Relaxed structures from a DFT study of these cases:
- Ti on Si's site with added H near the interface of nitrided SiO2 on the polar faces of 4H-SiC
- Ti on Si's site near the interface of nitrided SiO2 on the polar faces of 4H-SiC

They can include metastable forms and reference structures, such as a clean host or a free molecule. Learned potentials proposed many of the starting structures, and made any amorphous part.

A periodic cell (C83H4N13O62Si121Ti, charge +2, net moment 1 μB), relaxed in r2SCAN:
284
Lattice="11.0972 0 0 -0.4268 11.089 0 -0.4669 -0.38 26.8402" pbc="T T T"
C 7.974 0.717 0.531
C 2.01 2.072 0.71
C 6.319 6.528 0.742
C 3.264 7.285 0.662
C 0.208 7.949 0.66
C 10.114 2.955 0.785
N 4.991 1.392 0.915
C 1.199 5.066 0.855
N 8.368 8.802 0.884
N 5.393 9.586 0.86
N 2.439 10.271 0.938
N 10.532 10.986 0.893
N 7.077 3.624 0.96
N 4.175 4.295 0.968
N 9.232 5.843 1
Si 7.094 10.031 1.237
Si 1.562 0.347 1.349
Si 9.711 1.155 1.291
Si 6.668 1.916 1.331
Si 3.74 2.598 1.35
Si 5.018 7.886 1.276
Si 1.985 8.59 1.327
Si 10.035 9.314 1.283
Si 0.747 3.341 1.413
Si 8.76 4.148 1.413
Si 5.822 4.786 1.424
Si 2.926 5.513 1.42
Si 8.039 7.097 1.397
Si 4.129 10.782 1.351
Si -0.172 6.254 1.454
C 1.566 0.392 3.243
C 9.671 1.147 3.201
C 6.697 1.87 3.228
C 4.975 7.787 3.186
C 1.985 8.508 3.215
C 10.117 9.249 3.199
C 7.115 10.043 3.174
C 4.13 10.749 3.243
C 3.699 2.605 3.251
C 0.731 3.348 3.283
C 8.815 4.103 3.284
C 5.84 4.844 3.291
C 2.867 5.577 3.287
C -0.134 6.302 3.305
C 7.961 7.072 3.271
Si 8.82 10.506 3.831
Si 6.263 0.159 3.869
Si 3.274 0.886 3.883
Si 0.284 1.621 3.872
Si 8.39 2.371 3.873
Si 5.414 3.105 3.884
Si 2.438 3.842 3.901
Si 10.529 4.575 3.906
Si 7.54 5.342 3.91
Si 4.567 6.076 3.897
Si 1.576 6.798 3.899
Si 9.675 7.55 3.894
Si 6.686 8.317 3.854
Si 3.699 9.029 3.863
Si 0.707 9.76 3.865
C 8.82 10.491 5.74
C 6.262 0.152 5.775
C 3.278 0.887 5.781
C 0.285 1.621 5.765
C 8.395 2.367 5.766
C 5.424 3.11 5.772
C 2.435 3.85 5.785
C 10.529 4.587 5.783
C 7.541 5.34 5.792
C 4.566 6.079 5.787
C 1.573 6.806 5.792
C 9.67 7.548 5.779
C 6.677 8.296 5.764
C 3.696 9.019 5.77
C 0.713 9.748 5.766
Si 1.569 0.385 6.385
Si 9.671 1.127 6.37
Si 6.694 1.875 6.405
Si 3.725 2.618 6.387
Si 0.718 3.357 6.38
Si 8.817 4.099 6.392
Si 5.839 4.838 6.413
Si 2.864 5.576 6.409
Si -0.143 6.317 6.399
Si 7.963 7.06 6.41
Si 4.98 7.796 6.417
Si 1.995 8.525 6.418
Si 10.099 9.264 6.393
Si 7.113 10.009 6.4
Si 4.129 10.743 6.408
C 9.662 1.124 8.247
C 1.565 0.387 8.283
C 6.689 1.877 8.299
C 3.736 2.624 8.26
C 0.71 3.367 8.255
C 8.81 4.105 8.267
C 5.835 4.838 8.305
C 2.865 5.578 8.294
C -0.151 6.327 8.279
C 7.964 7.059 8.306
C 4.977 7.793 8.314
C 1.99 8.527 8.323
C 10.1 9.264 8.285
C 7.111 10.006 8.301
C 4.126 10.742 8.312
Si 2.029 2.136 8.815
Si 10.076 2.854 8.843
Si 10.933 -0.098 8.884
Si 7.965 0.642 8.925
Si 4.984 1.381 8.934
Si 7.117 3.606 8.929
Si 4.136 4.342 8.944
Si 1.149 5.118 8.879
Si 9.252 5.819 8.926
Si 6.259 6.56 8.946
Si 0.277 8.036 8.947
Si 8.397 8.781 8.94
Si 3.275 7.294 8.964
Si 5.406 9.508 8.956
Si 2.421 10.248 8.952
C 2.078 2.233 10.638
C 10.075 2.85 10.698
C 1.149 5.143 10.748
C 10.857 -0.118 10.758
C 7.956 0.644 10.828
C 4.982 1.378 10.84
C 7.126 3.606 10.827
C 9.259 5.811 10.831
C 6.264 6.557 10.845
C 8.4 8.778 10.843
C 4.149 4.346 10.863
C 3.268 7.28 10.878
C 0.267 8.029 10.863
C 5.405 9.496 10.865
C 2.436 10.219 10.874
Si 0.713 3.386 11.12
Ti 1.5 0.536 11.402
Si 9.665 1.161 11.416
Si 8.851 4.074 11.429
Si 7.976 7.049 11.448
Si 6.687 1.886 11.451
Si 3.721 2.623 11.471
Si 5.863 4.836 11.485
Si 2.837 5.548 11.498
Si -0.138 6.29 11.492
Si 4.976 7.76 11.511
Si 1.965 8.494 11.517
Si 10.103 9.27 11.488
Si 7.113 10.005 11.47
Si 4.141 10.744 11.499
C 0.763 3.276 12.85
H 1.691 10.887 12.937
C 9.74 1.147 13.32
C 6.693 1.878 13.323
C 8.906 4.036 13.347
C 7.996 7.047 13.315
C 3.693 2.587 13.403
C 5.906 4.827 13.395
C 2.825 5.485 13.435
C -0.126 6.227 13.448
C 4.965 7.718 13.435
C 1.959 8.47 13.415
C 10.126 9.296 13.417
C 7.12 10.002 13.36
C 4.142 10.711 13.411
C 1.651 0.343 13.791
Si 0.343 1.821 13.907
Si 8.418 2.349 13.932
Si 2.225 3.719 13.894
Si -0.374 4.355 13.884
Si 7.662 5.316 13.935
Si 6.282 0.156 13.986
Si 5.448 3.129 14.018
Si 9.67 7.553 13.988
Si 6.7 8.254 13.995
Si 3.683 8.966 13.981
Si 8.814 10.534 13.965
Si 4.555 5.954 14.072
Si 1.567 6.698 14.115
Si 3.418 0.9 14.171
Si 0.694 9.638 14.234
C 0.744 3.263 15.181
O 7.949 5.409 15.547
H 6.716 8.253 15.476
O 8.451 2.182 15.567
O 3.469 8.915 15.6
O 8.613 10.732 15.599
N 6.368 0.418 15.725
O 4.553 5.674 15.707
N 9.505 7.722 15.699
O 3.732 1 15.765
N 5.441 3.122 15.773
N 1.635 6.73 15.891
N 0.728 9.336 15.939
Si 7.993 0.752 16.226
H 0.715 3.229 16.269
Si 5.174 1.499 16.376
Si 2.149 8.353 16.367
Si 8.997 6.251 16.452
O 10.373 5.369 16.686
Si 5.025 4.504 16.759
Si 10.449 8.69 16.788
Si 0.614 6.176 17.215
O 6.122 5.179 17.745
O 7.981 0.879 17.799
O 3.912 3.915 17.821
O 8.263 6.701 17.784
O 0.011 7.586 17.783
O 2.629 8.292 17.877
O 9.717 9.609 17.893
O 5.045 1.574 17.986
O 1.166 5.58 18.636
Si 6.895 6.342 18.558
O 6.009 7.693 18.68
O 0.332 0.572 18.789
Si 4.029 2.596 18.781
O 2.579 1.909 18.93
Si 10.024 10.441 19.247
Si 7.652 0.402 19.308
O 6.07 10.344 19.334
Si 2.51 8.786 19.402
O 2.107 10.348 19.36
Si 1.768 0.675 19.544
O 9.045 -0.193 19.834
Si 5.583 8.836 19.75
O 7.435 5.815 19.976
Si 0.696 6.326 20.049
O 3.996 8.746 20.022
O 10.154 6.2 20.142
O 1.465 7.776 20.132
O 7.407 1.75 20.157
O 4.601 2.873 20.252
O -0.364 9.771 20.577
Si 8.812 5.523 20.782
O 8.93 3.898 20.896
O 1.452 0.823 21.141
O 6.288 8.439 21.142
Si 7.919 2.717 21.366
O 1.201 5.589 21.408
Si 5.122 2.64 21.762
Si 0.225 10.659 21.827
O 6.549 3.39 21.936
O 5.408 1.084 22.141
O 8.586 6.156 22.245
O 7.604 10.435 22.176
O 8.656 1.843 22.518
Si 6.615 9.212 22.505
O 10.546 0.06 22.764
O 3.987 3.14 22.784
O 1.267 9.893 22.808
Si 8.991 0.335 23.004
Si 1.3 5.768 23.002
O 5.293 9.808 23.214
O 2.354 6.919 23.432
Si 5.27 0.236 23.511
Si 7.73 6.632 23.505
O 7.325 8.181 23.485
O 1.827 4.38 23.613
O 6.401 5.717 23.675
O -0.09 6.146 23.731
O 3.717 0.221 23.887
Si 3.19 3.668 24.07
Si 2.029 10.36 24.163
O 8.652 0.025 24.579
O 4.582 7.326 24.721
O 6.145 0.858 24.752
O 4.203 4.69 24.819
Si 5.298 5.871 24.827
O 8.637 6.56 24.829
Si 2.987 7.537 24.769
O 2.549 9.057 24.953
O 1.494 0.133 25.13
O 2.66 2.53 25.094
Si 10.125 6.059 25.076
O -0.058 2.173 25.199
O 8.255 2.386 25.34
Si 7.6 0.875 25.485
O 9.979 4.484 25.461
Si 1.415 1.658 25.67
Si 9.724 2.922 25.8
O 2.517 6.701 26.118
O -0.275 7.172 26.11
O 6.137 5.894 26.211
H 0.781 4.686 26.605

A periodic cell (C83H4N13O62Si121Ti, charge -3, net moment 2 μB), relaxed in r2SCAN:
284
Lattice="11.0972 0 0 -0.4268 11.089 0 -0.4669 -0.38 26.8402" pbc="T T T"
C 7.986 0.703 0.533
C 2.015 2.064 0.712
C 3.281 7.295 0.695
C 0.202 7.952 0.686
C 10.119 2.95 0.793
C 6.335 6.523 0.756
N 5.397 9.565 0.85
N 4.993 1.392 0.902
C 1.213 5.06 0.856
N 8.365 8.796 0.884
N 2.447 10.255 0.932
N 10.54 10.973 0.888
N 7.083 3.611 0.959
N 4.185 4.294 0.964
N 9.246 5.831 0.99
Si 9.722 1.144 1.303
Si 5.021 7.859 1.282
Si 1.99 8.557 1.335
Si 10.039 9.294 1.299
Si 7.086 10.027 1.261
Si 1.569 0.324 1.367
Si 6.676 1.891 1.355
Si 3.751 2.595 1.359
Si 0.752 3.339 1.426
Si 8.768 4.138 1.434
Si 5.837 4.785 1.435
Si 2.938 5.525 1.429
Si 8.044 7.085 1.404
Si 4.149 10.768 1.368
Si -0.163 6.251 1.467
C 1.573 0.386 3.244
C 9.677 1.138 3.206
C 6.705 1.866 3.237
C 3.709 2.598 3.249
C 4.989 7.782 3.196
C 1.99 8.503 3.225
C 10.122 9.243 3.203
C 7.125 10.036 3.182
C 4.138 10.741 3.246
C 0.741 3.34 3.287
C 8.825 4.095 3.292
C 5.849 4.839 3.293
C 2.875 5.571 3.29
C -0.126 6.296 3.311
C 7.972 7.061 3.271
Si 8.835 10.488 3.845
Si 6.273 0.149 3.863
Si 3.284 0.873 3.886
Si 0.296 1.607 3.881
Si 8.4 2.362 3.878
Si 5.428 3.099 3.892
Si 2.451 3.836 3.909
Si 10.539 4.571 3.911
Si 7.552 5.333 3.914
Si 4.578 6.069 3.901
Si 1.585 6.794 3.901
Si 9.682 7.545 3.901
Si 6.702 8.306 3.86
Si 3.705 9.018 3.862
Si 0.72 9.746 3.869
C 8.837 10.488 5.747
C 6.277 0.144 5.771
C 3.292 0.88 5.777
C 0.301 1.614 5.768
C 8.413 2.358 5.77
C 5.436 3.102 5.773
C 2.448 3.841 5.787
C 10.546 4.578 5.787
C 7.557 5.332 5.794
C 4.578 6.071 5.79
C 1.587 6.796 5.791
C 9.688 7.541 5.783
C 6.695 8.289 5.766
C 3.712 9.011 5.768
C 0.728 9.743 5.763
Si 1.583 0.377 6.404
Si 9.69 1.119 6.391
Si 6.708 1.866 6.408
Si 3.734 2.607 6.399
Si 0.731 3.345 6.397
Si 8.833 4.09 6.4
Si 5.852 4.831 6.417
Si 2.873 5.568 6.418
Si -0.128 6.309 6.409
Si 7.979 7.057 6.415
Si 4.994 7.793 6.419
Si 2.006 8.521 6.421
Si 10.118 9.263 6.405
Si 7.129 10.007 6.405
Si 4.142 10.737 6.413
C 1.583 0.378 8.278
C 9.684 1.117 8.26
C 6.704 1.872 8.295
C 3.745 2.613 8.261
C 0.726 3.353 8.262
C 8.827 4.097 8.271
C 5.849 4.831 8.304
C 2.874 5.567 8.297
C -0.133 6.315 8.285
C 7.981 7.053 8.305
C 4.991 7.787 8.309
C 2.004 8.52 8.309
C 10.119 9.262 8.284
C 7.127 10.001 8.297
C 4.137 10.735 8.304
Si -0.127 -0.1 8.943
Si 7.984 0.639 8.932
Si 4.993 1.372 8.936
Si 2.037 2.112 8.867
Si 10.097 2.845 8.868
Si 7.133 3.599 8.933
Si 4.145 4.329 8.949
Si 1.157 5.094 8.904
Si 9.267 5.812 8.931
Si 6.273 6.556 8.943
Si 0.293 8.035 8.948
Si 8.419 8.782 8.944
Si 3.282 7.291 8.961
Si 5.417 9.508 8.955
Si 2.425 10.245 8.989
C 2.082 2.245 10.662
C 10.084 2.85 10.714
C 10.878 -0.11 10.78
C 7.959 0.647 10.819
C 4.986 1.375 10.83
C 7.141 3.604 10.829
C 1.15 5.124 10.772
C 9.271 5.809 10.83
C 6.28 6.553 10.838
C 8.417 8.773 10.839
C 4.168 4.343 10.857
C 3.28 7.27 10.862
C 0.281 8.034 10.852
C 5.425 9.493 10.853
C 2.463 10.197 10.852
Si 0.728 3.348 11.201
Si 9.694 1.14 11.431
Si 6.688 1.874 11.437
Si 8.874 4.068 11.441
Si 7.993 7.054 11.437
Si 7.125 10.005 11.449
Si 3.706 2.611 11.458
Si 5.873 4.832 11.472
Si 2.85 5.547 11.482
Si -0.121 6.302 11.483
Si 4.984 7.762 11.486
Si 1.986 8.528 11.486
Si 10.133 9.31 11.466
Si 4.112 10.731 11.472
Ti 1.542 0.586 11.727
C 0.739 3.194 12.936
C 9.715 1.151 13.31
C 6.688 1.881 13.312
C 8.01 7.052 13.307
C 7.12 9.998 13.339
C 3.696 2.597 13.395
C 8.919 4.047 13.368
C 5.913 4.829 13.388
C 2.839 5.497 13.401
C -0.119 6.247 13.426
C 4.977 7.718 13.413
C 1.975 8.476 13.395
C 10.139 9.312 13.404
C 4.15 10.707 13.389
C 1.629 0.402 13.813
Si 6.271 0.151 13.946
Si 8.432 2.336 13.903
Si 2.22 3.732 13.893
Si -0.323 4.36 13.901
Si 7.673 5.319 13.92
Si 3.69 8.975 13.94
Si 8.82 10.554 13.932
Si 5.431 3.12 13.978
Si 4.555 5.959 14.03
Si 9.697 7.58 13.95
Si 6.706 8.261 13.961
Si 3.344 0.872 14.097
Si 1.576 6.709 14.067
Si 0.745 9.749 14.148
Si 0.337 1.752 14.289
C 0.865 3.537 15.244
H 6.717 8.251 15.446
H -0.119 1.133 15.584
O 8.411 2.184 15.557
O 7.921 5.447 15.551
O 3.503 8.889 15.576
O 8.548 10.682 15.583
N 6.349 0.406 15.704
O 3.722 0.988 15.717
O 4.557 5.685 15.688
N 9.523 7.744 15.681
N 5.431 3.119 15.756
N 1.63 6.736 15.871
N 0.758 9.352 15.894
Si 7.974 0.741 16.174
Si 5.145 1.484 16.313
H 0.902 3.636 16.331
Si 2.151 8.366 16.303
Si 8.97 6.305 16.429
Si 5.016 4.498 16.709
Si -0.603 8.718 16.729
O 10.31 5.409 16.758
Si 0.601 6.191 17.169
O 6.1 5.175 17.733
O 7.972 0.863 17.767
O 3.916 3.925 17.816
O 8.205 6.782 17.752
O 0.029 7.615 17.765
O 2.635 8.316 17.837
O 5.016 1.555 17.946
O 9.764 9.63 17.865
Si 6.861 6.355 18.515
O 1.154 5.601 18.618
Si 4.024 2.588 18.732
O 5.939 7.68 18.694
O 0.275 0.637 18.83
O 2.557 1.936 18.923
Si 10.009 10.452 19.22
Si 7.637 0.386 19.254
Si 2.475 8.811 19.343
O 6.035 10.346 19.316
O 2.054 10.372 19.317
Si 1.738 0.707 19.524
Si 5.534 8.848 19.737
O 9.006 -0.246 19.804
O 7.418 5.822 19.935
Si 0.673 6.356 20.006
O 3.947 8.794 20.015
O 7.407 1.731 20.126
O 10.128 6.215 20.117
O 1.441 7.808 20.105
O 4.595 2.829 20.224
O -0.377 9.8 20.57
Si 8.789 5.524 20.741
O 8.911 3.894 20.851
O 1.461 0.842 21.136
O 6.239 8.457 21.134
Si 7.906 2.707 21.327
O 1.166 5.636 21.385
Si 5.111 2.62 21.733
Si 0.223 10.681 21.815
O 6.535 3.384 21.891
O 5.429 1.076 22.139
O 8.557 6.131 22.213
O 7.616 10.418 22.165
O 8.639 1.839 22.485
Si 6.613 9.208 22.498
O 10.539 0.085 22.748
O 3.976 3.119 22.754
O 1.264 9.914 22.793
Si 8.979 0.339 23.001
Si 1.27 5.783 22.988
O 5.312 9.816 23.23
O 2.313 6.933 23.43
O 7.327 8.154 23.447
Si 5.287 0.245 23.526
O 1.824 4.379 23.538
Si 7.718 6.599 23.492
O 6.385 5.696 23.656
O -0.122 6.123 23.721
O 3.725 0.232 23.859
Si 3.171 3.663 24.039
Si 2.038 10.369 24.154
O 8.636 0.016 24.562
O 4.572 7.314 24.628
O 6.16 0.869 24.752
O 4.189 4.682 24.768
Si 5.283 5.868 24.822
O 8.625 6.526 24.802
Si 2.978 7.525 24.777
O 2.578 9.066 24.909
O 1.501 0.141 25.107
O 2.631 2.532 25.053
Si 10.117 6.047 25.101
O -0.063 2.155 25.193
O 8.271 2.369 25.326
O 9.978 4.462 25.436
Si 7.614 0.865 25.524
Si 1.41 1.655 25.692
Si 9.731 2.909 25.828
O 2.529 6.709 26.105
O -0.295 7.15 26.103
O 6.111 5.894 26.192
H 0.795 4.688 26.606

A periodic cell (C83H4N13O62Si121Ti, charge -2, net moment 1 μB), relaxed in r2SCAN:
284
Lattice="11.0972 0 0 -0.4268 11.089 0 -0.4669 -0.38 26.8402" pbc="T T T"
C 7.989 0.716 0.547
C 2.03 2.072 0.715
C 6.339 6.526 0.741
C 3.288 7.294 0.676
C 0.209 7.955 0.668
C 10.134 2.951 0.8
N 5.007 1.39 0.922
C 1.219 5.067 0.864
N 8.376 8.797 0.881
N 5.407 9.578 0.863
N 2.452 10.262 0.939
N 10.546 10.982 0.896
N 7.096 3.62 0.968
N 4.196 4.295 0.969
N 9.25 5.832 0.997
Si 9.732 1.147 1.316
Si 5.027 7.862 1.276
Si 1.996 8.559 1.322
Si 10.048 9.298 1.295
Si 7.106 10.019 1.258
Si 1.579 0.337 1.366
Si 6.682 1.915 1.356
Si 3.76 2.601 1.369
Si 0.767 3.344 1.433
Si 8.779 4.147 1.435
Si 5.844 4.789 1.437
Si 2.946 5.526 1.428
Si 8.049 7.085 1.399
Si 4.141 10.77 1.366
Si -0.157 6.259 1.46
C 1.579 0.392 3.249
C 9.685 1.147 3.215
C 6.711 1.87 3.241
C 4.994 7.782 3.192
C 1.994 8.506 3.22
C 10.128 9.249 3.206
C 7.131 10.041 3.182
C 4.144 10.746 3.247
C 3.713 2.604 3.26
C 0.747 3.346 3.295
C 8.832 4.1 3.297
C 5.857 4.842 3.3
C 2.884 5.575 3.292
C -0.118 6.299 3.308
C 7.98 7.067 3.272
Si 6.279 0.153 3.881
Si 3.287 0.881 3.899
Si 0.302 1.617 3.897
Si 8.407 2.367 3.896
Si 5.427 3.103 3.905
Si 2.454 3.841 3.923
Si 10.547 4.575 3.929
Si 7.558 5.339 3.928
Si 4.582 6.074 3.913
Si 1.591 6.796 3.91
Si 9.692 7.547 3.907
Si 6.701 8.308 3.861
Si 3.712 9.017 3.864
Si 0.725 9.752 3.877
Si 8.84 10.5 3.851
C 6.281 0.153 5.774
C 3.291 0.886 5.787
C 0.301 1.621 5.783
C 8.41 2.368 5.782
C 5.43 3.108 5.786
C 2.445 3.846 5.8
C 10.547 4.583 5.801
C 7.559 5.335 5.805
C 4.577 6.073 5.798
C 1.587 6.799 5.795
C 9.692 7.544 5.788
C 6.698 8.294 5.763
C 3.714 9.017 5.764
C 0.731 9.753 5.77
C 8.839 10.497 5.751
Si 1.584 0.388 6.425
Si 9.688 1.132 6.408
Si 6.704 1.877 6.425
Si 3.726 2.612 6.423
Si 0.73 3.351 6.424
Si 8.836 4.095 6.426
Si 5.853 4.835 6.433
Si 2.869 5.571 6.436
Si -0.124 6.312 6.429
Si 7.982 7.061 6.425
Si 4.996 7.797 6.422
Si 2.009 8.524 6.42
Si 10.12 9.268 6.41
Si 7.132 10.012 6.409
Si 4.148 10.745 6.414
C 1.586 0.392 8.308
C 9.681 1.137 8.276
C 6.699 1.884 8.306
C 3.73 2.619 8.287
C 0.724 3.358 8.289
C 8.835 4.101 8.297
C 5.851 4.835 8.313
C 2.868 5.566 8.314
C -0.126 6.316 8.305
C 7.983 7.058 8.309
C 4.995 7.792 8.304
C 2.009 8.52 8.297
C 10.119 9.267 8.281
C 7.131 10.008 8.293
C 4.153 10.747 8.294
Si -0.141 -0.097 8.938
Si 7.975 0.647 8.937
Si 2.024 2.137 8.928
Si 10.11 2.86 8.921
Si 8.419 8.786 8.946
Si 4.987 1.388 8.954
Si 7.138 3.609 8.957
Si 4.148 4.333 8.966
Si 1.153 5.084 8.951
Si 9.269 5.82 8.953
Si 6.275 6.561 8.952
Si 3.288 7.291 8.959
Si 0.297 8.043 8.95
Si 5.425 9.512 8.952
Si 2.452 10.238 8.952
C 2.048 2.252 10.748
C 10.844 -0.109 10.772
C 7.937 0.656 10.815
C 4.973 1.397 10.849
C 10.101 2.86 10.79
C 1.143 5.104 10.834
C 9.273 5.822 10.846
C 6.281 6.558 10.839
C 3.292 7.259 10.847
C 0.29 8.049 10.842
C 8.415 8.777 10.833
C 5.441 9.493 10.845
C 2.55 10.139 10.791
C 7.152 3.619 10.851
C 4.172 4.343 10.859
Si 9.662 1.131 11.419
Si 0.727 3.344 11.385
Si 7.989 7.061 11.449
Ti 1.62 0.39 11.512
Si 6.683 1.895 11.455
Si 3.684 2.642 11.517
Si 8.88 4.094 11.497
Si 5.871 4.84 11.488
Si 2.865 5.547 11.486
Si -0.12 6.323 11.502
Si 4.989 7.764 11.493
Si 2.011 8.504 11.47
Si 10.117 9.304 11.479
Si 7.129 10.009 11.454
Si 4.162 10.737 11.467
C 0.723 3.258 13.198
C 9.67 1.124 13.281
C 6.696 1.909 13.322
C 8 7.07 13.307
C 1.993 8.52 13.34
C 7.105 10.011 13.339
C 3.679 2.659 13.45
C 8.925 4.096 13.439
C 5.9 4.847 13.39
C 2.858 5.548 13.364
C -0.105 6.321 13.408
C 4.974 7.745 13.414
C 10.12 9.315 13.396
C 4.146 10.753 13.357
C 1.618 0.357 13.674
Si 6.264 0.177 13.946
Si 8.43 2.371 13.937
Si 3.691 9.023 13.926
Si 8.797 10.529 13.942
Si 0.276 1.596 13.961
Si 5.43 3.144 14.009
Si 7.636 5.355 13.952
Si 4.551 5.986 14.043
Si 1.624 6.79 14.031
Si 9.685 7.593 13.969
Si 6.698 8.276 13.973
Si 3.312 0.909 14.071
Si 2.249 3.894 14.064
Si -0.325 4.533 14.055
Si 0.735 9.73 14.13
H 0.058 1.72 15.419
H 6.706 8.284 15.453
O 3.506 9.015 15.545
O 8.42 2.179 15.577
C 0.988 4.335 15.586
O 7.782 5.529 15.572
O 8.573 10.717 15.585
N 6.335 0.409 15.696
O 3.688 0.987 15.689
O 4.546 5.662 15.685
N 9.498 7.74 15.678
N 5.43 3.11 15.776
N 1.756 6.836 15.753
N 0.757 9.369 15.868
H 0.7 3.385 16.043
Si 7.958 0.737 16.188
Si 5.111 1.471 16.311
Si 2.18 8.404 16.287
Si 8.888 6.332 16.465
Si 4.995 4.488 16.732
Si -0.502 8.562 16.738
O 10.124 5.358 16.781
Si 0.711 5.803 16.872
O 0.178 7.371 17.588
O 8.083 6.895 17.737
O 7.946 0.826 17.776
O 3.891 3.89 17.817
O 6.062 5.166 17.76
O 2.727 8.386 17.799
O 4.958 1.512 17.934
O 9.916 9.441 17.932
O 1.175 5.412 18.504
Si 6.8 6.368 18.535
Si 3.966 2.546 18.722
O 5.818 7.638 18.76
O 0.184 0.591 18.879
O 2.491 1.904 18.897
Si 10.005 10.333 19.248
Si 7.615 0.294 19.25
Si 2.436 8.79 19.308
O 1.968 10.342 19.301
O 5.954 10.322 19.307
Si 1.674 0.681 19.521
O 8.515 10.627 19.735
Si 0.669 6.262 19.81
Si 5.445 8.838 19.772
O 7.408 5.806 19.924
O 10.12 6.138 20.004
O 1.389 7.743 19.965
O 3.864 8.804 20.081
O 7.451 1.628 20.151
O 4.552 2.747 20.217
O -0.402 9.762 20.644
Si 8.801 5.481 20.678
O 8.9 3.848 20.806
O 1.447 0.826 21.142
O 6.182 8.483 21.164
Si 7.913 2.665 21.308
O 1.15 5.637 21.289
Si 5.107 2.562 21.712
O 6.527 3.334 21.846
Si 0.22 10.674 21.843
O 5.431 1.024 22.149
O 8.593 6.077 22.172
O 7.639 10.416 22.178
O 8.642 1.843 22.51
Si 6.633 9.205 22.512
O 10.555 0.097 22.797
O 3.999 3.067 22.759
O 1.269 9.913 22.822
Si 1.284 5.775 22.88
Si 8.991 0.342 23.014
O 5.375 9.809 23.327
Si 7.755 6.568 23.439
O 2.334 6.909 23.39
O 7.38 8.127 23.409
O 1.846 4.372 23.452
Si 5.3 0.231 23.553
O 6.407 5.686 23.643
O -0.081 6.11 23.692
O 3.744 0.2 23.911
Si 3.175 3.664 23.999
Si 2.045 10.347 24.177
O 8.632 0.028 24.583
O 4.577 7.305 24.636
O 4.194 4.68 24.743
Si 2.975 7.492 24.748
O 6.15 0.907 24.779
Si 5.298 5.858 24.797
O 8.653 6.493 24.765
O 2.555 9.025 24.931
O 2.621 2.559 25.049
O 1.524 0.132 25.144
Si 10.153 6.045 25.057
O -0.061 2.141 25.209
O 8.275 2.389 25.351
Si 7.608 0.886 25.518
O 10.021 4.468 25.455
Si 1.424 1.658 25.682
Si 9.744 2.918 25.824
O 2.541 6.677 26.097
O -0.288 7.152 26.091
O 6.116 5.876 26.186
H 0.801 4.69 26.615
